[HSE06] beta-Si₃N₄, defect pair of a N-site vacancy and substitutional P on the Si site, charge -3, spin 1/2, on the N site with 3 Si at a mean 1.74 Å, about Cs symmetry, nucleus: Si with 4 N at 1.62 to 1.77 Å, 3.41 Å from the atom with the most spin (remark: its atoms moved far from the named sites): N↑ − N↓ in the atom's Voronoi cell = -0.001 electrons, site-projected net spin of s character (PAW sphere) = -0.001 electrons, net p-electron spin within the atom's projector augmented-wave sphere = -0.001 electrons
[PBEsol on HSE06 geometries] diamond cubic Si (Fd-3m), vacancy of Si next to interstitial Li, charge +1, spin 1, about Cs symmetry, nucleus: Si with 3 Si at 2.31 to 2.35 Å and 1 Li at 2.46 Å, with the most spin, mean of 2 alike: N↑ − N↓ in the atom's Voronoi cell = 0.257 electrons
[DD-PBE0 on HSE06 geometries] zinc-blende SiC, C self-interstitial, 3C polytype, charge +1, spin 1/2, about D2 symmetry, nucleus: Si with 4 C at 1.83 to 1.87 Å, 1.83 Å from the atom with the most spin, mean of 4 alike: N↑ − N↓ in the atom's Voronoi cell = 0.029 electrons
[r2SCAN on HSE06 geometries] α-quartz SiO₂ (P3₂21, no. 154), substitutional Ag on the Si site, charge 0, spin 1/2, about C2 symmetry, nucleus: Si with 4 O at 1.60 to 1.62 Å, 3.6 Å from the atom with the most spin, mean of 2 alike (remark: HSE06, which gave the structure, may spread the hole too far): N↑ − N↓ in the atom's Voronoi cell = 0.002 electrons
[DD-PBE0 on HSE06 geometries] monoclinic ZrO2 (P21/c), vacancy of O next to a vacancy of O, charge +1, spin 1/2, on the O site with 4 Zr at a mean 2.21 Å and the O site with 3 Zr at a mean 2.09 Å, about C1 symmetry, nucleus: Zr with 6 O at 2.05 to 2.18 Å, 4.14 Å from the atom with the most spin: N↑ − N↓ in the atom's Voronoi cell = 0.177 electrons
[PBEsol on HSE06 geometries] monoclinic HfO₂, defect pair of an O-site vacancy and substitutional C on the O site, charge -1, spin 1/2, on the O site with 4 Hf at a mean 2.20 Å and the O site with 3 Hf at a mean 2.08 Å, about C1 symmetry, nucleus: Hf with 7 O at 2.05 to 2.26 Å, 3.37 Å from the atom with the most spin: N↑ − N↓ in the atom's Voronoi cell = 0.007 electrons
[r2SCAN on HSE06 geometries] InP, In self-interstitial, charge +2, spin 1/2, about Td symmetry, nucleus: P with 4 In at 2.55 Å, 10.55 Å from the atom with the most spin, mean of 12 alike: N↑ − N↓ in the atom's Voronoi cell = 0.004 electrons
[DD-PBE0 on HSE06 geometries] rutile SnO₂, defect pair of an O-site vacancy and substitutional Al on the Sn site, charge +2, spin 1/2, about Cs symmetry, nucleus: Sn with 6 O at 2.04 to 2.10 Å, 4.91 Å from the atom with the most spin, mean of 2 alike: N↑ − N↓ in the atom's Voronoi cell = 0.000 electrons